Ca11Zn4In9 (space group Cmmm); r2SCAN meta-GGA; E_f: -0.48 eV per atom
orthorhombic YbBr₂ (space group Pbcn, No. 60); r2SCAN+rVV10; C44: 10.3 GPa; C55: 11.5 GPa; C66: 17.5 GPa
triclinic ordered K₂Sn₀.₅Si₀.₅S₃ (space group P1, No. 1); HSE06 hybrid DFT; theoretical energy gap: 3.59 eV
rhombohedral Fe₁₂SrB₆ (space group R3̄m, No. 166); r2SCAN meta-GGA; Fe 3d orbital occupancy per atom: 6.7; occupied Fe 3d band center relative to the Fermi level: -2.88 eV; B 2p orbital occupancy per atom: 2.8; occupied B 2p band center relative to the Fermi level: -4.07 eV
hexagonal IrWB₄ (space group P6̄m2, No. 187); r2SCAN meta-GGA; G-modulus: 194 GPa; Young's modulus: 482 GPa; Poisson ratio: 0.25; crystal density: 12.4 g/cm3; modulus of hydrostatic compression: 308 GPa; universal anisotropy: 0.53
orthorhombic Ag₅PTe₂Se₄ (space group Amm2, No. 38); r2SCAN+rVV10; ε2^inter(0.5 eV): 0.70; ε2^inter(0.75 eV): 1.7; ε2^inter(1 eV): 2.4; ε2^inter(1.25 eV): 3.8; ε2^inter(1.5 eV): 5.2; ε2^inter(2 eV): 9.6
orthorhombic GaPt₆Mg₅ (space group Immm, No. 71); r2SCAN meta-GGA; plasma frequency: 6.39 eV; root mean square (RMS) electron velocity on the Fermi surface: 11.2 ×10⁵ m/s; resistivity–mean free path product (ρλ): 13.9 ×10⁻¹⁶ Ω m²; smallest principal plasma frequency: 5.24 eV; largest principal value of ωp: 7.95 eV; electrical resistivity times electron mean free path (ρ·λ) for transport along the best axis: 8.95 ×10⁻¹⁶ Ω m²
tetragonal AuIrLaGe₂ (space group P4/nmm, No. 129); r2SCAN meta-GGA; plasma frequency: 4.72 eV; root mean square (RMS) electron velocity on the Fermi surface: 5.90 ×10⁵ m/s; resistivity–mean free path product (ρλ): 13.7 ×10⁻¹⁶ Ω m²; smallest principal plasma frequency: 3.46 eV; largest principal value of ωp: 5.23 eV; electrical resistivity times electron mean free path (ρ·λ) for transport along the best axis: 11.6 ×10⁻¹⁶ Ω m²